compound & case & functional & remark & transition-state level, with the zero of energy at the separated reactants [eV] & energy barrier with respect to the adsorbed state [eV] & TS energy on the inhibited surface relative to that on the uninhibited surface, each at its best site [eV] \\
\hline
amorphous SiO2 with 4.1×10¹⁴ OH/cm² & reaction Mo(cht)(CO)3 → Mo(cht)(CO)2* + CO (Mo(cht)(CO)3 = tricarbonyl(cycloheptatriene)molybdenum) at a full inhibitor layer of trimethoxy(propyl)silane (bound by Si(nPr)(OMe)3 + H* → SiC5H13O2* + CH4O; 2.8 per nm²), less one molecule per cell,, 1.45 nm² cell & HSE06-D3(BJ)//r2SCAN+rVV10 & not checked against measurements; from a constrained structure, not a true saddle; one patch of a glass that a learned potential made; the slab has a lower form & 0.58 & 1.58 & 0.01 \\